DFT results

With HSE, we obtain for rhombohedral Pb3As4O9 in R3m (temperature: 300) a HSE06 BTE lattice thermal conductivity κL in the best-conducting direction at room temperature of 1.08 W/m-K, an average lattice thermal conductivity without isotope scattering at room temperature from the Boltzmann transport equation using HSE06 of 1.05 W/m-K, a 4ph share of the total scattering rate of heat-carrying phonons at room temperature (HSE06 phonon BTE) of 14.6 %, a phonon mean-free-path at a normalised accumulated thermal conductivity of 0.5 at room temperature (Peierls–Boltzmann equation, HSE06) of 19.8 nm, a BTE-calculated a-axis lattice thermal conductivity κL at room temperature at the HSE06 level of 1.08 W/m-K and a b-axis lattice thermal conductivity at room temperature (HSE06, phonon BTE) of 1.08 W/m-K.

Calculations on ScTa3O6 in P63/mcm with HSE yield a HSE06 BTE lattice thermal conductivity κL in the best-conducting direction at room temperature of 50.96 W/m-K.

Calculations on SiTe2 in I-42d (temperature: 300) with HSE yield a HSE06 BTE lattice thermal conductivity κL in the best-conducting direction at room temperature of 3.31 W/m-K, an average lattice thermal conductivity without isotope scattering at room temperature from the Boltzmann transport equation using HSE06 of 3.10 W/m-K, a 4ph share of the total scattering rate of heat-carrying phonons at room temperature (HSE06 phonon BTE) of 13.4 %, a phonon mean-free-path at a normalised accumulated thermal conductivity of 0.5 at room temperature (Peierls–Boltzmann equation, HSE06) of 30.2 nm, a BTE-calculated a-axis lattice thermal conductivity κL at room temperature at the HSE06 level of 2.85 W/m-K and a b-axis lattice thermal conductivity at room temperature (HSE06, phonon BTE) of 2.85 W/m-K.

With HSE, we obtain for trigonal LaZnSnH in P3m1 (temperature: 300) a HSE06 BTE lattice thermal conductivity κL in the best-conducting direction at room temperature of 6.72 W/m-K, an average lattice thermal conductivity without isotope scattering at room temperature from the Boltzmann transport equation using HSE06 of 6.11 W/m-K, a 4ph share of the total scattering rate of heat-carrying phonons at room temperature (HSE06 phonon BTE) of 11.2 %, a phonon mean-free-path at a normalised accumulated thermal conductivity of 0.5 at room temperature (Peierls–Boltzmann equation, HSE06) of 28.2 nm, a BTE-calculated a-axis lattice thermal conductivity κL at room temperature at the HSE06 level of 6.72 W/m-K and a b-axis lattice thermal conductivity at room temperature (HSE06, phonon BTE) of 6.72 W/m-K.

With HSE, we obtain for BaPt2S3 in P41212 (temperature: 300) a HSE06 BTE lattice thermal conductivity κL in the best-conducting direction at room temperature of 1.29 W/m-K, an average lattice thermal conductivity without isotope scattering at room temperature from the Boltzmann transport equation using HSE06 of 1.25 W/m-K, a 4ph share of the total scattering rate of heat-carrying phonons at room temperature (HSE06 phonon BTE) of 14.1 %, a phonon mean-free-path at a normalised accumulated thermal conductivity of 0.5 at room temperature (Peierls–Boltzmann equation, HSE06) of 4.2 nm, a BTE-calculated a-axis lattice thermal conductivity κL at room temperature at the HSE06 level of 1.29 W/m-K and a b-axis lattice thermal conductivity at room temperature (HSE06, phonon BTE) of 1.29 W/m-K.

With HSE, we obtain for Na2PtO2 in Immm (temperature: 300) a HSE06 BTE lattice thermal conductivity κL in the best-conducting direction at room temperature of 50.62 W/m-K, an average lattice thermal conductivity without isotope scattering at room temperature from the Boltzmann transport equation using HSE06 of 22.19 W/m-K, a 4ph share of the total scattering rate of heat-carrying phonons at room temperature (HSE06 phonon BTE) of 13.7 %, a phonon mean-free-path at a normalised accumulated thermal conductivity of 0.5 at room temperature (Peierls–Boltzmann equation, HSE06) of 61.7 nm, a BTE-calculated a-axis lattice thermal conductivity κL at room temperature at the HSE06 level of 8.42 W/m-K and a b-axis lattice thermal conductivity at room temperature (HSE06, phonon BTE) of 50.62 W/m-K.

With HSE, we obtain for rhombohedral GaCrO3 in R3c (temperature: 300) (remark: without scattering by spins) a HSE06 BTE lattice thermal conductivity κL in the best-conducting direction at room temperature of 20.20 W/m-K, an average lattice thermal conductivity without isotope scattering at room temperature from the Boltzmann transport equation using HSE06 of 18.60 W/m-K, a BTE-calculated a-axis lattice thermal conductivity κL at room temperature at the HSE06 level of 17.59 W/m-K, a b-axis lattice thermal conductivity at room temperature (HSE06, phonon BTE) of 17.59 W/m-K and a lattice thermal conductivity along the c axis at room temperature (BTE, HSE06) of 20.20 W/m-K.

With HSE, we obtain for triclinic Al2TiO5 in P-1 (temperature: 300) a HSE06 BTE lattice thermal conductivity κL in the best-conducting direction at room temperature of 14.17 W/m-K, an average lattice thermal conductivity without isotope scattering at room temperature from the Boltzmann transport equation using HSE06 of 13.18 W/m-K, a 4ph share of the total scattering rate of heat-carrying phonons at room temperature (HSE06 phonon BTE) of 4.1 %, a phonon mean-free-path at a normalised accumulated thermal conductivity of 0.5 at room temperature (Peierls–Boltzmann equation, HSE06) of 38.6 nm, a BTE-calculated a-axis lattice thermal conductivity κL at room temperature at the HSE06 level of 12.34 W/m-K and a b-axis lattice thermal conductivity at room temperature (HSE06, phonon BTE) of 12.90 W/m-K. Experiment gives Al2TiO5 (orthorhombic, Cmcm) a thermal conductivity of 2 W/(m K) (ceramic, 293 K).

With HSE, we obtain for hexagonal YGaO3 in P63cm (temperature: 300) a HSE06 BTE lattice thermal conductivity κL in the best-conducting direction at room temperature of 13.48 W/m-K, an average lattice thermal conductivity without isotope scattering at room temperature from the Boltzmann transport equation using HSE06 of 10.43 W/m-K, a 4ph share of the total scattering rate of heat-carrying phonons at room temperature (HSE06 phonon BTE) of 4.0 %, a phonon mean-free-path at a normalised accumulated thermal conductivity of 0.5 at room temperature (Peierls–Boltzmann equation, HSE06) of 89.9 nm, a BTE-calculated a-axis lattice thermal conductivity κL at room temperature at the HSE06 level of 8.75 W/m-K and a b-axis lattice thermal conductivity at room temperature (HSE06, phonon BTE) of 8.75 W/m-K.

Calculations on tetragonal Sr5Bi2O2 in P4/mmm (temperature: 300) with HSE yield a HSE06 BTE lattice thermal conductivity κL in the best-conducting direction at room temperature of 2.05 W/m-K, an average lattice thermal conductivity without isotope scattering at room temperature from the Boltzmann transport equation using HSE06 of 1.97 W/m-K, a 4ph share of the total scattering rate of heat-carrying phonons at room temperature (HSE06 phonon BTE) of 10.0 %, a phonon mean-free-path at a normalised accumulated thermal conductivity of 0.5 at room temperature (Peierls–Boltzmann equation, HSE06) of 11.1 nm, a BTE-calculated a-axis lattice thermal conductivity κL at room temperature at the HSE06 level of 2.05 W/m-K and a b-axis lattice thermal conductivity at room temperature (HSE06, phonon BTE) of 2.05 W/m-K.

With HSE, we obtain for rhombohedral TbCu3FeTi3O12 in R-3 (temperature: 300) (remark: without scattering by spins) a HSE06 BTE lattice thermal conductivity κL in the best-conducting direction at room temperature of 3.74 W/m-K, an average lattice thermal conductivity without isotope scattering at room temperature from the Boltzmann transport equation using HSE06 of 3.66 W/m-K, a BTE-calculated a-axis lattice thermal conductivity κL at room temperature at the HSE06 level of 3.74 W/m-K, a b-axis lattice thermal conductivity at room temperature (HSE06, phonon BTE) of 3.74 W/m-K and a lattice thermal conductivity along the c axis at room temperature (BTE, HSE06) of 3.43 W/m-K.

Calculations on monoclinic KTl2Pt2Ir3Te10 in C2/m (temperature: 300) with HSE (remark: k-mesh untested) yield a HSE06 BTE lattice thermal conductivity κL in the best-conducting direction at room temperature of 1.16 W/m-K, an average lattice thermal conductivity without isotope scattering at room temperature from the Boltzmann transport equation using HSE06 of 0.77 W/m-K, a BTE-calculated a-axis lattice thermal conductivity κL at room temperature at the HSE06 level of 1.16 W/m-K, a b-axis lattice thermal conductivity at room temperature (HSE06, phonon BTE) of 1.00 W/m-K and a lattice thermal conductivity along the c axis at room temperature (BTE, HSE06) of 0.37 W/m-K.

Calculations on ThV(BO3)2 in R-3 (temperature: 300, grain: 50) with HSE (remark: without scattering by spins) yield a HSE06 BTE lattice thermal conductivity κL in the best-conducting direction at room temperature of 4.03 W/m-K, an average lattice thermal conductivity without isotope scattering at room temperature from the Boltzmann transport equation using HSE06 of 4.02 W/m-K, a BTE-calculated a-axis lattice thermal conductivity κL at room temperature at the HSE06 level of 4.03 W/m-K, a b-axis lattice thermal conductivity at room temperature (HSE06, phonon BTE) of 4.03 W/m-K and a lattice thermal conductivity along the c axis at room temperature (BTE, HSE06) of 3.85 W/m-K.

Calculations on orthorhombic HfSnO4 in Cmmm (temperature: 300) with HSE yield a HSE06 BTE lattice thermal conductivity κL in the best-conducting direction at room temperature of 47.67 W/m-K, an average lattice thermal conductivity without isotope scattering at room temperature from the Boltzmann transport equation using HSE06 of 34.29 W/m-K, a 4ph share of the total scattering rate of heat-carrying phonons at room temperature (HSE06 phonon BTE) of 3.5 %, a phonon mean-free-path at a normalised accumulated thermal conductivity of 0.5 at room temperature (Peierls–Boltzmann equation, HSE06) of 77.3 nm, a BTE-calculated a-axis lattice thermal conductivity κL at room temperature at the HSE06 level of 25.35 W/m-K and a b-axis lattice thermal conductivity at room temperature (HSE06, phonon BTE) of 27.96 W/m-K.

Calculations on monoclinic TlIr3Sb2Te6 in C2/m (temperature: 300) with HSE (remark: k-mesh untested) yield a HSE06 BTE lattice thermal conductivity κL in the best-conducting direction at room temperature of 4.90 W/m-K, an average lattice thermal conductivity without isotope scattering at room temperature from the Boltzmann transport equation using HSE06 of 2.34 W/m-K, a BTE-calculated a-axis lattice thermal conductivity κL at room temperature at the HSE06 level of 0.63 W/m-K, a b-axis lattice thermal conductivity at room temperature (HSE06, phonon BTE) of 4.90 W/m-K and a lattice thermal conductivity along the c axis at room temperature (BTE, HSE06) of 1.19 W/m-K.

Calculations on monoclinic ZnGaGeN3 in P21 with HSE yield a HSE06 BTE lattice thermal conductivity κL in the best-conducting direction at room temperature of 80.25 W/m-K.

Calculations on monoclinic La2LuV3O12 in C2/c (temperature: 300) with HSE yield a HSE06 BTE lattice thermal conductivity κL in the best-conducting direction at room temperature of 2.95 W/m-K, an average lattice thermal conductivity without isotope scattering at room temperature from the Boltzmann transport equation using HSE06 of 2.43 W/m-K, a 4ph share of the total scattering rate of heat-carrying phonons at room temperature (HSE06 phonon BTE) of 6.0 %, a phonon mean-free-path at a normalised accumulated thermal conductivity of 0.5 at room temperature (Peierls–Boltzmann equation, HSE06) of 12.8 nm, a BTE-calculated a-axis lattice thermal conductivity κL at room temperature at the HSE06 level of 2.83 W/m-K and a b-axis lattice thermal conductivity at room temperature (HSE06, phonon BTE) of 1.99 W/m-K.

Calculations on CaCu2O4 in I41/a with HSE yield a HSE06 BTE lattice thermal conductivity κL in the best-conducting direction at room temperature of 18.72 W/m-K.

Calculations on rhombohedral WBO3 in R-3c (temperature: 300, grain: 20) with HSE (remark: without scattering by spins) yield a HSE06 BTE lattice thermal conductivity κL in the best-conducting direction at room temperature of 28.73 W/m-K, an average lattice thermal conductivity without isotope scattering at room temperature from the Boltzmann transport equation using HSE06 of 29.11 W/m-K, a BTE-calculated a-axis lattice thermal conductivity κL at room temperature at the HSE06 level of 28.73 W/m-K, a b-axis lattice thermal conductivity at room temperature (HSE06, phonon BTE) of 28.73 W/m-K and a lattice thermal conductivity along the c axis at room temperature (BTE, HSE06) of 28.29 W/m-K.

With HSE, we obtain for Pt2Ga2O7 in C2/m (temperature: 300) a HSE06 BTE lattice thermal conductivity κL in the best-conducting direction at room temperature of 37.48 W/m-K, an average lattice thermal conductivity without isotope scattering at room temperature from the Boltzmann transport equation using HSE06 of 17.67 W/m-K, a 4ph share of the total scattering rate of heat-carrying phonons at room temperature (HSE06 phonon BTE) of 4.3 %, a phonon mean-free-path at a normalised accumulated thermal conductivity of 0.5 at room temperature (Peierls–Boltzmann equation, HSE06) of 64.7 nm, a BTE-calculated a-axis lattice thermal conductivity κL at room temperature at the HSE06 level of 7.66 W/m-K and a b-axis lattice thermal conductivity at room temperature (HSE06, phonon BTE) of 37.48 W/m-K.

With HSE, we obtain for Sn2GeSi in I-42d a HSE06 BTE lattice thermal conductivity κL in the best-conducting direction at room temperature of 62.94 W/m-K and a relative increase in HSE06 κph at room temperature with all elements monoisotopic of 13.9 %.

With HSE, we obtain for orthorhombic Mg2BeS3 in Imm2 (temperature: 300) a HSE06 BTE lattice thermal conductivity κL in the best-conducting direction at room temperature of 22.65 W/m-K, an average lattice thermal conductivity without isotope scattering at room temperature from the Boltzmann transport equation using HSE06 of 21.97 W/m-K, a 4ph share of the total scattering rate of heat-carrying phonons at room temperature (HSE06 phonon BTE) of 6.7 %, a phonon mean-free-path at a normalised accumulated thermal conductivity of 0.5 at room temperature (Peierls–Boltzmann equation, HSE06) of 64.4 nm, a BTE-calculated a-axis lattice thermal conductivity κL at room temperature at the HSE06 level of 20.83 W/m-K and a b-axis lattice thermal conductivity at room temperature (HSE06, phonon BTE) of 22.65 W/m-K.

Calculations on rhombohedral BaSnF6 in R-3 (temperature: 300) with HSE yield a HSE06 BTE lattice thermal conductivity κL in the best-conducting direction at room temperature of 1.09 W/m-K, an average lattice thermal conductivity without isotope scattering at room temperature from the Boltzmann transport equation using HSE06 of 1.01 W/m-K, a 4ph share of the total scattering rate of heat-carrying phonons at room temperature (HSE06 phonon BTE) of 29.7 %, a phonon mean-free-path at a normalised accumulated thermal conductivity of 0.5 at room temperature (Peierls–Boltzmann equation, HSE06) of 1.5 nm, a BTE-calculated a-axis lattice thermal conductivity κL at room temperature at the HSE06 level of 0.98 W/m-K and a b-axis lattice thermal conductivity at room temperature (HSE06, phonon BTE) of 0.98 W/m-K.

With HSE, we obtain for triclinic HgBe4I10 in P1 (temperature: 300) a HSE06 BTE lattice thermal conductivity κL in the best-conducting direction at room temperature of 0.33 W/m-K, an average lattice thermal conductivity without isotope scattering at room temperature from the Boltzmann transport equation using HSE06 of 0.27 W/m-K, a 4ph share of the total scattering rate of heat-carrying phonons at room temperature (HSE06 phonon BTE) of 32.0 %, a phonon mean-free-path at a normalised accumulated thermal conductivity of 0.5 at room temperature (Peierls–Boltzmann equation, HSE06) of 21.8 nm, a BTE-calculated a-axis lattice thermal conductivity κL at room temperature at the HSE06 level of 0.22 W/m-K and a b-axis lattice thermal conductivity at room temperature (HSE06, phonon BTE) of 0.25 W/m-K.

Calculations on wurtzite BeO in P63mc with HSE yield a HSE06 BTE lattice thermal conductivity κL in the best-conducting direction at room temperature of 390.34 W/m-K.

Calculations on ZnGeN2 in I-42d (temperature: 300) with HSE yield a HSE06 BTE lattice thermal conductivity κL in the best-conducting direction at room temperature of 70.62 W/m-K, an average lattice thermal conductivity without isotope scattering at room temperature from the Boltzmann transport equation using HSE06 of 71.78 W/m-K, a 4ph share of the total scattering rate of heat-carrying phonons at room temperature (HSE06 phonon BTE) of 3.2 %, a phonon mean-free-path at a normalised accumulated thermal conductivity of 0.5 at room temperature (Peierls–Boltzmann equation, HSE06) of 310.6 nm, a BTE-calculated a-axis lattice thermal conductivity κL at room temperature at the HSE06 level of 62.96 W/m-K and a b-axis lattice thermal conductivity at room temperature (HSE06, phonon BTE) of 62.96 W/m-K.

With HSE, we obtain for Ni(BrO3)2 in P21 (temperature: 300) (remark: without scattering by spins) a HSE06 BTE lattice thermal conductivity κL in the best-conducting direction at room temperature of 1.20 W/m-K, an average lattice thermal conductivity without isotope scattering at room temperature from the Boltzmann transport equation using HSE06 of 0.96 W/m-K, a BTE-calculated a-axis lattice thermal conductivity κL at room temperature at the HSE06 level of 1.11 W/m-K, a b-axis lattice thermal conductivity at room temperature (HSE06, phonon BTE) of 0.58 W/m-K and a lattice thermal conductivity along the c axis at room temperature (BTE, HSE06) of 1.19 W/m-K.

With HSE, we obtain for cubic Mg3BeS4 in P-43m (temperature: 300) a HSE06 BTE lattice thermal conductivity κL in the best-conducting direction at room temperature of 25.07 W/m-K, an average lattice thermal conductivity without isotope scattering at room temperature from the Boltzmann transport equation using HSE06 of 26.15 W/m-K, a 4ph share of the total scattering rate of heat-carrying phonons at room temperature (HSE06 phonon BTE) of 7.5 %, a phonon mean-free-path at a normalised accumulated thermal conductivity of 0.5 at room temperature (Peierls–Boltzmann equation, HSE06) of 76.8 nm, a BTE-calculated a-axis lattice thermal conductivity κL at room temperature at the HSE06 level of 25.07 W/m-K and a b-axis lattice thermal conductivity at room temperature (HSE06, phonon BTE) of 25.07 W/m-K.

With HSE, we obtain for MgBeSe2 in I-42d a HSE06 BTE lattice thermal conductivity κL in the best-conducting direction at room temperature of 20.08 W/m-K.

With HSE, we obtain for CuAu-ordered GaAlN2 in P-4m2 (temperature: 300) a HSE06 BTE lattice thermal conductivity κL in the best-conducting direction at room temperature of 161.76 W/m-K, an average lattice thermal conductivity without isotope scattering at room temperature from the Boltzmann transport equation using HSE06 of 158.58 W/m-K, a 4ph share of the total scattering rate of heat-carrying phonons at room temperature (HSE06 phonon BTE) of 2.1 %, a phonon mean-free-path at a normalised accumulated thermal conductivity of 0.5 at room temperature (Peierls–Boltzmann equation, HSE06) of 340.6 nm, a BTE-calculated a-axis lattice thermal conductivity κL at room temperature at the HSE06 level of 161.76 W/m-K and a b-axis lattice thermal conductivity at room temperature (HSE06, phonon BTE) of 161.76 W/m-K.

Calculations on rhombohedral GaAl3O6 in R3 (temperature: 300) with HSE yield a HSE06 BTE lattice thermal conductivity κL in the best-conducting direction at room temperature of 19.32 W/m-K, an average lattice thermal conductivity without isotope scattering at room temperature from the Boltzmann transport equation using HSE06 of 18.45 W/m-K, a 4ph share of the total scattering rate of heat-carrying phonons at room temperature (HSE06 phonon BTE) of 2.6 %, a phonon mean-free-path at a normalised accumulated thermal conductivity of 0.5 at room temperature (Peierls–Boltzmann equation, HSE06) of 78.5 nm, a BTE-calculated a-axis lattice thermal conductivity κL at room temperature at the HSE06 level of 17.84 W/m-K and a b-axis lattice thermal conductivity at room temperature (HSE06, phonon BTE) of 17.84 W/m-K.

Calculations on monoclinic KVO2 in C2/m (temperature: 300) with HSE (remark: without scattering by spins) yield a HSE06 BTE lattice thermal conductivity κL in the best-conducting direction at room temperature of 9.96 W/m-K, an average lattice thermal conductivity without isotope scattering at room temperature from the Boltzmann transport equation using HSE06 of 8.61 W/m-K, a BTE-calculated a-axis lattice thermal conductivity κL at room temperature at the HSE06 level of 8.95 W/m-K, a b-axis lattice thermal conductivity at room temperature (HSE06, phonon BTE) of 9.96 W/m-K and a lattice thermal conductivity along the c axis at room temperature (BTE, HSE06) of 6.96 W/m-K.